compound, symmetry, case, theory, remark, surface energy σ [J/m2]
(1 1 0) cubic CoFe surface, Pm-3m, 11.7 Å slab, LDA, -, 2.81
(11-20) trigonal Al2PAs surface, P3m1, 5.9 Å slab, SevenNet-l3i5 (machine-learned potential), -, 0.77
HfZr2TiO8, Cmmm, "(010) surface, 10.3 Å film", PET-MAD-S 1.6 (machine-learned potential), -, 1.20
(1 0 0) orthorhombic MoCoSi surface, Pnma, 6.0 Å slab, MACE-MPA-0 (machine-learned potential), -, 3.19
(10-10) rhombohedral TiVC2 surface, R-3m, 3.5 Å slab, LDA, doubtful: it includes the strain energy of another functional's geometry, 3.54
Ru2Ni2Cu, C2/m, "(001) surface, 5.4 Å film", PBEsol, -, 3.68
(10-11) t-tellurium surface, -, 19.2 Å slab, PBE, doubtful: it includes the strain energy of another functional's geometry, 0.25
(0 1 0) monoclinic Ga3AlP3As surface, Cm, 7.9 Å slab, PET-OMAD-S (machine-learned potential), -, 0.83